crystal  case  method  remark  Mg 2p3/2 core-level binding energy (CLBE, from the surface's pre-adsorption vacuum level, aligned to one measured peak) [eV]
bare MgO(100)  surface Mg atom (bonded to 5 O; 2.2 Å below the adsorbate-free surface's top heavy atom) beside the adsorbed product of the step Si2Cl6 → SiCl3* + SiCl3* (SiCl3 = trichlorosilyl), coverage 0.71 per nm²  PBEsol ΔSCF on r2SCAN+rVV10 geometries  its lab check passed, but had no case like this; its calibration, in a metal, may not carry over; the product may have lower forms  53.48